Calculated properties

Task: estimate the PBEsol result for monoclinic Rb₂YScSe₄ (#10) (-1.2% uniaxial strain along [001]).
Answer: energy relative to the unstrained cell 0.824 meV/atom and uniaxial stress, positive in tension -0.786 GPa

Q: What does PBEsol give for orthorhombic germanium disulfide (GeS₂) (#43) (+4.5% shear strain between [001] and [010])?
A: The energy relative to the unstrained cell is 0.983 meV/atom and the shear stress is 0.249 GPa.

Task: estimate the r2SCAN result for K2NiF4-type strontium orthotitanate (+1.5% biaxial strain in the (110) plane, other dimensions held).
Answer: energy relative to the unstrained cell 5.639 meV/atom and mean in-plane stress, positive in tension 4.582 GPa

Q: What does r2SCAN give for rhombohedral Y₆WO₁₂ (#148) (-3% biaxial strain in the (11-20) plane)?
A: The energy relative to the unstrained cell is 21.11 meV/atom and the mean in-plane stress, positive in tension is -8.650 GPa.

Q: What does r²SCAN+rVV10 give for hexagonal platinum disulfide (PtS₂) (#186) (+1.6% biaxial strain in the (0001) plane)?
A: The energy relative to the unstrained cell is 6.724 meV/atom and the mean in-plane stress, positive in tension is 3.501 GPa.

Task: estimate the AM05 result for wurtzite AlP (P63mc) (+1.6% biaxial strain in the (0001) plane, other dimensions held).
Answer: energy relative to the unstrained cell 6.680 meV/atom and mean in-plane stress, positive in tension 3.166 GPa

Task: estimate the PBEsol result for SrIn2O4 (Pnma) (-0.8% biaxial strain in the (001) plane).
Answer: energy relative to the unstrained cell 1.310 meV/atom and mean in-plane stress, positive in tension -2.004 GPa

Q: What does PET-OMat-S (machine-learned potential) give for rhombohedral silver aluminium sulfide (AgAlS₂) (#166) (+1% biaxial strain in the (0001) plane)?
A: The energy relative to the unstrained cell is 1.606 meV/atom and the mean in-plane stress, positive in tension is 1.224 GPa.

Q: What does rVV10 give for monoclinic ordered Al₂Se₁.₅S₁.₅ (#8) (+0.5% uniaxial strain along [001])?
A: The energy relative to the unstrained cell is 0.156 meV/atom and the uniaxial stress, positive in tension is 0.450 GPa.

Q: What does optB88-vdW give for Ruddlesden-Popper barium orthostannate (+4.5% shear strain between [001] and [100])?
A: The energy relative to the unstrained cell is 4.492 meV/atom and the shear stress is 1.920 GPa.

Q: What does HSE12s give for trigonal Pt₇Ni₂ (#162) (+1.6% biaxial strain in the (11-20) plane) (remark: doubtful)?
A: The energy relative to the unstrained cell is 8.192 meV/atom and the mean in-plane stress, positive in tension is 5.475 GPa.

Q: What does PBEsol give for ilmenite-type MgGeO3 (R-3) (+3% biaxial strain in the (10-10) plane)?
A: The energy relative to the unstrained cell is 17.20 meV/atom and the mean in-plane stress, positive in tension is 8.949 GPa.

Q: What does r2SCAN give for tetragonal Ta₂Co (#140) (-2% biaxial strain in the (110) plane)?
A: The energy relative to the unstrained cell is 12.59 meV/atom and the mean in-plane stress, positive in tension is -6.765 GPa.

Task: estimate the SevenNet-0 (machine-learned potential) result for monoclinic KMgCuS₂ (#13) (+4.5% shear strain between [001] and [010]).
Answer: energy relative to the unstrained cell 0.988 meV/atom and shear stress 0.288 GPa

Q: What does PET-OMat-S (machine-learned potential) give for monoclinic PdAuZn (#8) (-2.25% biaxial strain in the (001) plane)?
A: The energy relative to the unstrained cell is 8.806 meV/atom and the mean in-plane stress, positive in tension is -3.936 GPa.

Task: estimate the PBEsol result for tetragonal ordered AlAs₀.₅Sb₀.₅ (#122) (+1.2% biaxial strain in the (001) plane).
Answer: energy relative to the unstrained cell 2.021 meV/atom and mean in-plane stress, positive in tension 1.054 GPa

Task: estimate the PET-OMat-S (machine-learned potential) result for monoclinic ordered LaSn₀.₂₅Ge₀.₇₅ (#8) (-2% biaxial strain in the (010) plane).
Answer: energy relative to the unstrained cell 8.143 meV/atom and mean in-plane stress, positive in tension -2.191 GPa

Task: estimate the PET-OMat-S (machine-learned potential) result for cubic Laves phase TiCr₂ (+3.38% shear strain between [001] and [110]).
Answer: energy relative to the unstrained cell 3.288 meV/atom and shear stress 2.397 GPa

Task: estimate the r2SCAN result for cubic TiMnRhGe (#216) (-0.8% biaxial strain in the (001) plane).
Answer: energy relative to the unstrained cell 2.179 meV/atom and mean in-plane stress, positive in tension -3.355 GPa

Q: What does r2SCAN give for trigonal Ba₃Au₂Zn₂As₄ (#164) (+3% uniaxial strain along [1-100], other dimensions held)?
A: The energy relative to the unstrained cell is 7.415 meV/atom and the uniaxial stress, positive in tension is 2.958 GPa.

Task: estimate the PBEsol result for tetragonal AgCuMgSnTe₄ (#82) (+2% uniaxial strain along [001]).
Answer: energy relative to the unstrained cell 1.038 meV/atom and uniaxial stress, positive in tension 0.549 GPa

Task: estimate the LDA result for cubic TiPdGe (#216) (+0.75% biaxial strain in the (110) plane).
Answer: energy relative to the unstrained cell 1.280 meV/atom and mean in-plane stress, positive in tension 1.929 GPa

Task: estimate the HSE06 result for orthorhombic Hg₄CdSe₂Te₃ (#44) (-0.5% biaxial strain in the (010) plane).
Answer: energy relative to the unstrained cell 0.401 meV/atom and mean in-plane stress, positive in tension -0.384 GPa

Task: estimate the PET-OMat-S (machine-learned potential) result for GeSi6C (R3m) (+2.4% uniaxial strain along [1-100]).
Answer: energy relative to the unstrained cell 4.471 meV/atom and uniaxial stress, positive in tension 3.276 GPa

Task: estimate the SevenNet-l3i5 (machine-learned potential) result for trigonal HfMoSi₂C₄ (#156) (-2% biaxial strain in the (0001) plane).
Answer: energy relative to the unstrained cell 12.10 meV/atom and mean in-plane stress, positive in tension -7.578 GPa

Q: What does MACE-MPA-0+D3(BJ) (machine-learned potential) give for cinnabar-type HgSe (P3221) (-1.5% biaxial strain in the (11-20) plane)?
A: The energy relative to the unstrained cell is 2.253 meV/atom and the mean in-plane stress, positive in tension is -0.923 GPa.

Q: What does PBEsol give for rhombohedral CaCd₂Zn₂Te₅ (#160) (-1.5% uniaxial strain along [0001])?
A: The energy relative to the unstrained cell is 1.341 meV/atom and the uniaxial stress, positive in tension is -0.859 GPa.

Task: estimate the r2SCAN result for Ag2HgGeSSe3 (Cm) (+1% biaxial strain in the (001) plane).
Answer: energy relative to the unstrained cell 0.661 meV/atom and mean in-plane stress, positive in tension 0.415 GPa

Q: What does r²SCAN+D3(BJ) give for Mo2SSe2Te (Pm) (-1% biaxial strain in the (001) plane)?
A: The energy relative to the unstrained cell is 2.851 meV/atom and the mean in-plane stress, positive in tension is -2.196 GPa.

Task: estimate the EAM (force field) result for cubic TiNiCuAl (#216) (+0.5% biaxial strain in the (001) plane).
Answer: energy relative to the unstrained cell -0.025 meV/atom and mean in-plane stress, positive in tension -0.043 GPa

Task: estimate the optB88-vdW result for In3Al2PSb4 (R3m) (+1% biaxial strain in the (0001) plane).
Answer: energy relative to the unstrained cell 1.907 meV/atom and mean in-plane stress, positive in tension 0.915 GPa

Task: estimate the vdW-DF2 result for 2H-silicon carbide (#186) (-3% uniaxial strain along [0001]).
Answer: energy relative to the unstrained cell 15.84 meV/atom and uniaxial stress, positive in tension -15.47 GPa